First-principles data

Crystal  Symmetry  System  Functional  Remark  Quadrupole coupling eQVzz/h of ¹¹⁵In [MHz]  Net spin on the atom (in its Voronoi cell) [electrons]
bixbyite In2O3  Ia-3  Sn on In's site next to Zn on In's site, charge +1, spin 1/2, on the In site with 6 O at a mean 2.19 Å and the In site with 6 O at a mean 2.19 Å, about C1 symmetry, nucleus: In with 6 O at 2.12 to 2.26 Å, 2.26 Å from the atom with the most spin  DD-PBE0 on HSE06 geometries  a lower, rearranged state exists  169  -0.006